First-principles data

tetragonal NaInTe2 (sodium indium telluride) [I-42d, no. 122] by r2SCAN+rVV10 -> formation energy from the elements -0.71 eV/atom
tetragonal Li3InTe2I2 [P4/mmm, no. 123] by r2SCAN+rVV10 -> volume per atom 27.0 Å3/atom
tetragonal La2Lu3Pd2Ag2 intermetallic [I4mm, no. 107] by r2SCAN meta-GGA -> formation energy from the elements -0.51 eV/atom
cubic Zr3PbH (zirconium lead hydride) [Pm-3m, no. 221] by r2SCAN meta-GGA -> magnetic moment per atom 0.15 μB/atom